Simulation summary

clean (110) facet of W, MoCl5 adsorbed on a full inhibitor layer of butylphosphonic acid (bound by BuPO3H2 → PC4H10O3* + ½ H2; 5.4 per nm²), 1.48 nm² of surface per supercell
functional: transition-state theory on r²SCAN+rVV10
remark: not checked against measurements; each molecule is taken to wait as the bound ion; the adsorbed precursor is ionized, so this holds only at about one per cell; with estimated vibrations
activation energy for molecular desorption from the Arrhenius equation at 400 °C: 1.93 eV
log10(ν_des / s⁻¹) for desorption of the intact molecule at 400 °C: 16.8
log10(k_des/s⁻¹) for molecular desorption at 250 °C: -1.8
log10(k_des/s⁻¹) for molecular desorption at 400 °C: 2.4
log10(k_des/s⁻¹) for molecular desorption at 550 °C: 5.0

a-SiO₂ with a surface OH coverage of 4.1 per nm², MoCl5 adsorbed on a full inhibitor layer of butyltrihydroxysilane (bound by Si(nBu)(OH)3 + H* → SiC4H11O2* + H2O; 2.8 per nm²), less one molecule per cell,, 1.45 nm² of surface per supercell
functional: transition-state theory on rev-vdW-DF2//r²SCAN+rVV10
remark: not checked against measurements; one patch of a glass that a learned potential made; the slab has a lower form; with estimated vibrations
activation energy for molecular desorption from the Arrhenius equation at 400 °C: 1.18 eV
log10(k_des/s⁻¹) for molecular desorption at 250 °C: 7.3
log10(k_des/s⁻¹) for molecular desorption at 400 °C: 9.8
log10(k_des/s⁻¹) for molecular desorption at 550 °C: 11.4

amorphous Si₃N₄, surface groups: 4.3 NH₂/nm² + 4.3 NH/nm², MoO2Cl2 adsorbed on a full inhibitor layer of HCOOH (bound by HCOOH + NH2* → CHO2* + NH3; 4.3 per nm²), 1.16 nm² of surface per supercell
functional: transition-state theory on rev-vdW-DF2//r²SCAN+rVV10
remark: not checked against measurements; one patch of a glass that a learned potential made; the slab has a lower form; with estimated vibrations
activation energy for molecular desorption from the Arrhenius equation at 400 °C: 0.60 eV
log10(k_des/s⁻¹) for molecular desorption at 250 °C: 11.5
log10(k_des/s⁻¹) for molecular desorption at 400 °C: 12.8

a-Al₂O₃ with a surface OH coverage of 7.2 per nm², W(CO)6 adsorbed, 1.11 nm² of surface per supercell
functional: transition-state theory on optB88-vdW//r²SCAN+rVV10
remark: not checked against measurements; includes a surface proton's move; one patch of a glass that a learned potential made; the slab has a lower form
activation energy for molecular desorption from the Arrhenius equation at 250 °C: 0.74 eV
log10(k_des/s⁻¹) for molecular desorption at 150 °C: 8.4
log10(k_des/s⁻¹) for molecular desorption at 250 °C: 10.1
log10(k_des/s⁻¹) for molecular desorption at 350 °C: 11.3
log10(k_des/s⁻¹) for molecular desorption at 450 °C: 12.1

clean (0001) facet of Ru, RuO4 adsorbed, 1.01 nm² of surface per supercell
functional: transition-state theory on r²SCAN+rVV10
remark: a lower, reacted state exists
activation energy for molecular desorption from the Arrhenius equation at 250 °C: 4.70 eV
log10(ν_des / s⁻¹) for desorption of the intact molecule at 250 °C: 16.8
log10(k_des/s⁻¹) for molecular desorption at 150 °C: -39.2
log10(k_des/s⁻¹) for molecular desorption at 250 °C: -28.5
log10(k_des/s⁻¹) for molecular desorption at 350 °C: -21.2
log10(k_des/s⁻¹) for molecular desorption at 450 °C: -16.0